First-principles data

TiWN₂ (P4/mmm); DFT (r2SCAN); imaginary part of the interband dielectric function at 3 eV: 2.9; imaginary part of the interband dielectric function at 5 eV: 4.9
La2Ag3In4Al (P-4m2); DFT (r2SCAN); imaginary part of the interband dielectric function at 0.5 eV: 68; imaginary part of the interband dielectric function at 0.75 eV: 32; imaginary part of the interband dielectric function at 1 eV: 20; imaginary part of the interband dielectric function at 1.25 eV: 20; imaginary part of the interband dielectric function at 1.5 eV: 25; imaginary part of the interband dielectric function at 2 eV: 16
SrAu₄Cd₂ (I4/mmm); DFT (r2SCAN); imaginary part of the interband dielectric function at 3 eV: 6.6; imaginary part of the interband dielectric function at 5 eV: 3.9
HfFe₄Ir (F4̄3m); DFT (r2SCAN); imaginary part of the interband dielectric function at 3 eV: 16; imaginary part of the interband dielectric function at 5 eV: 11
Ag₂Te₂S (C2/m); r2SCAN+rVV10; imaginary part of the interband dielectric function at 0.5 eV: 22; imaginary part of the interband dielectric function at 0.75 eV: 8.9; imaginary part of the interband dielectric function at 1 eV: 6.5; imaginary part of the interband dielectric function at 1.25 eV: 7.1; imaginary part of the interband dielectric function at 1.5 eV: 7.9; imaginary part of the interband dielectric function at 2 eV: 7.0
Hf₂NbGe₂ (P4/mbm); DFT (r2SCAN); imaginary part of the interband dielectric function at 0.5 eV: 43; imaginary part of the interband dielectric function at 0.75 eV: 30; imaginary part of the interband dielectric function at 1 eV: 30; imaginary part of the interband dielectric function at 1.25 eV: 27; imaginary part of the interband dielectric function at 1.5 eV: 23; imaginary part of the interband dielectric function at 2 eV: 16
Ca₁₀Pt₇Si₃ (P6₃/mcm); DFT (r2SCAN); imaginary part of the interband dielectric function at 3 eV: 7.1; imaginary part of the interband dielectric function at 5 eV: 5.3
MgCu (Pm3̄m); DFT (r2SCAN); imaginary part of the interband dielectric function at 0.5 eV: 11; imaginary part of the interband dielectric function at 0.75 eV: 21; imaginary part of the interband dielectric function at 1 eV: 16; imaginary part of the interband dielectric function at 1.25 eV: 14; imaginary part of the interband dielectric function at 1.5 eV: 16; imaginary part of the interband dielectric function at 2 eV: 24
Pd₅AgBi (P4/mmm); DFT (r2SCAN); imaginary part of the interband dielectric function at 0.5 eV: 68; imaginary part of the interband dielectric function at 0.75 eV: 37; imaginary part of the interband dielectric function at 1 eV: 32; imaginary part of the interband dielectric function at 1.25 eV: 26; imaginary part of the interband dielectric function at 1.5 eV: 24; imaginary part of the interband dielectric function at 2 eV: 18
TaNbNi (Ima2); DFT (r2SCAN); imaginary part of the interband dielectric function at 3 eV: 20; imaginary part of the interband dielectric function at 5 eV: 10
Ba₂PtS₃ (Immm); r2SCAN+rVV10; imaginary part of the interband dielectric function at 3 eV: 2.4; imaginary part of the interband dielectric function at 5 eV: 6.1
LaAuSnS (R3̄m); r2SCAN+rVV10; imaginary part of the interband dielectric function at 0.5 eV: 10; imaginary part of the interband dielectric function at 0.75 eV: 9.3; imaginary part of the interband dielectric function at 1 eV: 10; imaginary part of the interband dielectric function at 1.25 eV: 22; imaginary part of the interband dielectric function at 1.5 eV: 14; imaginary part of the interband dielectric function at 2 eV: 11
Y₂Ni₂In (P4/mbm); DFT (r2SCAN); imaginary part of the interband dielectric function at 3 eV: 11; imaginary part of the interband dielectric function at 5 eV: 6.5
ordered CaGa₁.₅Al₀.₅ (Cm); DFT (r2SCAN); imaginary part of the interband dielectric function at 3 eV: 19; imaginary part of the interband dielectric function at 5 eV: 4.5
HoRh₂B₂C (I4/mmm); DFT (r2SCAN); imaginary part of the interband dielectric function at 3 eV: 15; imaginary part of the interband dielectric function at 5 eV: 6.8
Sr₃Rh₂Cu (R3̄c); DFT (r2SCAN); imaginary part of the interband dielectric function at 3 eV: 7.7; imaginary part of the interband dielectric function at 5 eV: 4.0
La₃PdAu₃ (Imm2); DFT (r2SCAN); imaginary part of the interband dielectric function at 0.5 eV: 63; imaginary part of the interband dielectric function at 0.75 eV: 56; imaginary part of the interband dielectric function at 1 eV: 40; imaginary part of the interband dielectric function at 1.25 eV: 27; imaginary part of the interband dielectric function at 1.5 eV: 18; imaginary part of the interband dielectric function at 2 eV: 9.9
CrRhIr (I4mm); DFT (r2SCAN); imaginary part of the interband dielectric function at 3 eV: 26; imaginary part of the interband dielectric function at 5 eV: 6.1
Ag₂SbTe₃ (Immm); r2SCAN+rVV10; imaginary part of the interband dielectric function at 0.5 eV: 41; imaginary part of the interband dielectric function at 0.75 eV: 32; imaginary part of the interband dielectric function at 1 eV: 33; imaginary part of the interband dielectric function at 1.25 eV: 22; imaginary part of the interband dielectric function at 1.5 eV: 19; imaginary part of the interband dielectric function at 2 eV: 22
Sc3PdSi3 (C2/m); DFT (r2SCAN); imaginary part of the interband dielectric function at 3 eV: 12; imaginary part of the interband dielectric function at 5 eV: 10
MgAg6Al6 (P6/mmm); DFT (r2SCAN); imaginary part of the interband dielectric function at 0.5 eV: 72; imaginary part of the interband dielectric function at 0.75 eV: 99; imaginary part of the interband dielectric function at 1 eV: 67; imaginary part of the interband dielectric function at 1.25 eV: 44; imaginary part of the interband dielectric function at 1.5 eV: 39; imaginary part of the interband dielectric function at 2 eV: 24
PbTe₃ (Im3̄m); r2SCAN+rVV10; imaginary part of the interband dielectric function at 0.5 eV: 13; imaginary part of the interband dielectric function at 0.75 eV: 4.7; imaginary part of the interband dielectric function at 1 eV: 2.2; imaginary part of the interband dielectric function at 1.25 eV: 1.1; imaginary part of the interband dielectric function at 1.5 eV: 12; imaginary part of the interband dielectric function at 2 eV: 41
CaPd₄As₂ (Cmmm); DFT (r2SCAN); imaginary part of the interband dielectric function at 3 eV: 11; imaginary part of the interband dielectric function at 5 eV: 4.8
Hf₂ZnAl₅ (Pbam); DFT (r2SCAN); imaginary part of the interband dielectric function at 0.5 eV: 63; imaginary part of the interband dielectric function at 0.75 eV: 42; imaginary part of the interband dielectric function at 1 eV: 28; imaginary part of the interband dielectric function at 1.25 eV: 18; imaginary part of the interband dielectric function at 1.5 eV: 13; imaginary part of the interband dielectric function at 2 eV: 15
SrCa₃Ir (C2/m); DFT (r2SCAN); imaginary part of the interband dielectric function at 3 eV: 5.7; imaginary part of the interband dielectric function at 5 eV: 3.3
Nb3Te (Pm-3n); DFT (r2SCAN); imaginary part of the interband dielectric function at 0.5 eV: 34; imaginary part of the interband dielectric function at 0.75 eV: 27; imaginary part of the interband dielectric function at 1 eV: 32; imaginary part of the interband dielectric function at 1.25 eV: 40; imaginary part of the interband dielectric function at 1.5 eV: 40; imaginary part of the interband dielectric function at 2 eV: 43
ZrPt₆Zn₅ (Cmmm); DFT (r2SCAN); imaginary part of the interband dielectric function at 0.5 eV: 38; imaginary part of the interband dielectric function at 0.75 eV: 33; imaginary part of the interband dielectric function at 1 eV: 29; imaginary part of the interband dielectric function at 1.25 eV: 32; imaginary part of the interband dielectric function at 1.5 eV: 23; imaginary part of the interband dielectric function at 2 eV: 23
Sn₃TeS₂ (Immm); r2SCAN+rVV10; imaginary part of the interband dielectric function at 3 eV: 19; imaginary part of the interband dielectric function at 5 eV: 4.7
Nb₁₀Si₆B (P3̄1m); DFT (r2SCAN); imaginary part of the interband dielectric function at 3 eV: 17; imaginary part of the interband dielectric function at 5 eV: 12
Y₂NS (P6₃/mmc); DFT (r2SCAN); imaginary part of the interband dielectric function at 0.5 eV: 0.48; imaginary part of the interband dielectric function at 0.75 eV: 0.11; imaginary part of the interband dielectric function at 1 eV: 1.2; imaginary part of the interband dielectric function at 1.25 eV: 3.8; imaginary part of the interband dielectric function at 1.5 eV: 5.3; imaginary part of the interband dielectric function at 2 eV: 9.1
NbIr5 (Cmmm); DFT (r2SCAN); imaginary part of the interband dielectric function at 0.5 eV: 113; imaginary part of the interband dielectric function at 0.75 eV: 89; imaginary part of the interband dielectric function at 1 eV: 69; imaginary part of the interband dielectric function at 1.25 eV: 50; imaginary part of the interband dielectric function at 1.5 eV: 43; imaginary part of the interband dielectric function at 2 eV: 40
FeCoRh4Ga2 (P4/mmm); DFT (r2SCAN); imaginary part of the interband dielectric function at 0.5 eV: 5.5; imaginary part of the interband dielectric function at 0.75 eV: 14; imaginary part of the interband dielectric function at 1 eV: 25; imaginary part of the interband dielectric function at 1.25 eV: 28; imaginary part of the interband dielectric function at 1.5 eV: 33; imaginary part of the interband dielectric function at 2 eV: 24